* NH₂/NH-terminated β-Si₃N₄(0001) (6.0 NH₂ nm⁻², 6.0 NH nm⁻²), band of the wag of NH2 bonded to Hf and Si (the 2nd highest in wavenumber of 3 such; one mode per cell) at the reacting site before the step N-H* + N-HfCl3* → (N)2HfCl2* + HCl (earlier: HfCl4 binds at N-H and loses Cl as HCl), lateral cell size 1.5 nm²: DFT-PBEsol (remark: not checked against measurements; rough, from few k-points) total in-plane IR intensity per cell (both components added) 510 km/mol
* bare ruthenium (0001) substrate, band of the rock of CH3 bonded to N (mixed with the antisymmetric deformation of CH3 bonded to N; the highest in wavenumber of 3 such; 4 modes per cell) at the reacting site after the step Ti(NMe2)4 → Ti(NMe2)3* + NMe2*, lateral cell size 1.0 nm²: rev-vdW-DF2 (remark: not checked against measurements; the product may have lower forms) infrared intensity I⊥ (per cell, field perpendicular to the surface plane) 8.0 km/mol
* hydroxylated α-cristobalite SiO₂(101) (single silanols, 4.9 OH/nm²), band of the symmetric C-H stretch of CH3 bonded to C (3 modes per cell) at the reacting site after the step O-H* + Hf(OEt)4 → O-Hf(OEt)3* + EtOH, lateral cell size 1.6 nm²: DFT-PBEsol (remark: not checked against measurements; the product may have lower forms; rough, from few k-points) total in-plane IR intensity per cell (both components added) 45 km/mol
* amorphous InGaZnO₄ with 6.9 OH/nm², band of the O-H stretch of OH bonded to Ga (one mode per cell) at the reacting site before the step O-GaMe2* + H2O → O-GaMe(OH)* + CH4 (earlier: GaMe3 binds at O-H and loses Me as CH4), lateral cell size 1.2 nm²: DFT-PBEsol (remark: not checked against measurements; one small patch, and a learned potential made the glass; noisy force constants) infrared intensity I⊥ (per cell, field perpendicular to the surface plane) 9.3 km/mol